Computed values

At the PET-MAD-S 1.6+D3(BJ) (machine-learned potential) level, Cs2Na2OAt2 (I4/mmm, no. 139) shows a volume of 36.6 Å³/atom.
According to DFT-PBEsol, PtAg3 (P4/mmm, no. 123) has a volume of 16.1 Å³/atom.
At the DFT-HSE06 level, LiSc2TaO6 (R3, no. 146) ((0001)-plane biaxial strain: +1.5%) shows a volume of 11.8 Å³/atom.
At the PET-OMat-S (machine-learned potential) level, KTl2Br3 (Immm, no. 71) shows a volume of 38.5 Å³/atom.
At the N12 level, In2Ga2AsP3 (Pmm2, no. 25) shows a volume of 23.0 Å³/atom.
At the DFT-r2SCAN level, ordered LaP0.5Sb0.5 (R-3m, no. 166) shows a volume of 31.4 Å³/atom.
According to DFT-PBEsol, GdGa3O6 (R3, no. 146) has a volume of 10.7 Å³/atom.
At the SOGGA level, Sn5Te (C2/m) shows a volume of 25.9 Å³/atom.